* B20 cobalt monosilicide: DFT (r2SCAN) r2SCAN work of adhesion W_ad to α-Al₂O₃(0001) 0.84 J m-2
* CaPdCu₄ (space group No. 187): DFT (r2SCAN) r2SCAN work of adhesion W_ad to α-Al₂O₃(0001) 2.16 J m-2
* Lu₅Ge₃ (space group No. 193): DFT (r2SCAN) r2SCAN work of adhesion W_ad to α-Al₂O₃(0001) 2.32 J m-2, W_ad/W_coh on α-Al2O3(0001) (r2SCAN) 0.85
* RhIr (space group R-3m): DFT (r2SCAN) r2SCAN work of adhesion W_ad to α-Al₂O₃(0001) 1.56 J m-2, W_ad/W_coh on α-Al2O3(0001) (r2SCAN) 0.33
* Y3Rh2Cu (space group P-3m1): DFT (r2SCAN) r2SCAN work of adhesion W_ad to α-Al₂O₃(0001) 2.96 J m-2, W_ad/W_coh on α-Al2O3(0001) (r2SCAN) 1.21
* HfTiC₂ (space group No. 166): DFT (r2SCAN) r2SCAN work of adhesion W_ad to α-Al₂O₃(0001) 0.79 J m-2, r2SCAN interface energy with α-Al2O3(0001) 2.88 J m-2, W_ad/W_coh on α-Al2O3(0001) (r2SCAN) 0.22
* Hf₅Ge₃ (space group No. 193): DFT (r2SCAN) r2SCAN work of adhesion W_ad to α-Al₂O₃(0001) 2.52 J m-2
* cubic zirconium trialuminide: DFT (r2SCAN) r2SCAN work of adhesion W_ad to α-Al₂O₃(0001) 0.75 J m-2
* Zr2Si (space group I4/mcm): DFT (r2SCAN) r2SCAN work of adhesion W_ad to α-Al₂O₃(0001) 1.83 J m-2
* LiPd₂Pt (space group No. 65): DFT (r2SCAN) r2SCAN work of adhesion W_ad to α-Al₂O₃(0001) 1.27 J m-2, W_ad/W_coh on α-Al2O3(0001) (r2SCAN) 0.41
* Sr₂MgNi₁₆ (space group No. 160): DFT (r2SCAN) r2SCAN work of adhesion W_ad to α-Al₂O₃(0001) 1.46 J m-2, W_ad/W_coh on α-Al2O3(0001) (r2SCAN) 0.44